First-principles data

Crystal, Method, Remark, Result
cubic NbO (100)/hexagonal BN (0001), r2SCAN+rVV10 with HSE06 band edges, this method failed a lab check: a barrier's change between two metals on one substrate, n-type barrier height 2.10 eV; p-type barrier height 3.41 eV
hexagonal MoSe2 (0001)/rhombohedral MgB9N (0001) heterojunction, r2SCAN+rVV10 with HSE06 band edges, -, Ev(film) - Ev(substrate) 0.36 eV; Ec(film) - Ec(substrate) -0.59 eV
GaAs/GaSb0.25P0.75 on GaAs(110), HSE06 with spin–orbit coupling, -, Ec(second layer) - Ec(first layer) 0.290 eV; Ev(first layer) - Ev(second layer) -0.067 eV; calculated band gap of the first layer 1.304 eV; calculated band gap of the second layer 1.527 eV
monoclinic InTaO4 (010)/rhombohedral AlF3 (01-12) heterojunction, r2SCAN+rVV10 with HSE06 band edges, -, Ev(film) - Ev(substrate) 5.64 eV; Ec(film) - Ec(substrate) 0.25 eV